Simulation summary

Crystal, Symmetry, Case, Method, Remark, Result
Pb2SnGeS4, Pm, "sheet, 2 layers", DFT-LDA, -, calculated VBM–CBM gap 0.0 eV
double perovskite Cs₂AgInF₆, -, "O on the F site, dopant: O, 16.7%", PBEsol0, doubtful, calculated maximum gap around the Fermi energy 1.579 eV
BiSb₃Te₆, Cm, -, DFT-LDA, -, average DOS within approximately ±0.4 eV of the Fermi level 0.172 states/eV per atom
ordered Sc₀.₂₅Al₀.₇₅N, Pm3̄m, -, hybrid DFT (HSE06), -, calculated maximum gap around the Fermi energy 3.433 eV; calculated E_gap (HOMO-LUMO) 3.433 eV
ordered BiSbSe₁.₅Te₁.₅, Cm, "sheet, 1L", PBE+D3(BJ), doubtful, hole effective mass (harmonic mean over directions) 0.615 mₑ
TaNbN2, P-6m2, "(11-20) surface, 5.9 Å film", DFT (PBE), -, ⟨dNN⟩ 2.113 Å; film thickness (nucleus to nucleus) 4.239 Å; shortest interatomic contact 2.045 Å
CsKS, F4̄3m, "(110) surface plane, 10.9 Å thick film", RPBE, -, ionization potential (IP) 2.4 eV
MgCuAl₂, Cmcm, "(010) surface plane, 9.2 Å thick film", PBE+D3, doubtful: the cell isn't fully relaxed, surface formation energy 1.4 J m-2